Calculated properties

Calculations on tetragonal RbMg4P2As [P4/mmm, #123] (+2.4% uniaxial strain along [100]) with HSE06 yield a volume of 26 Å³ per atom.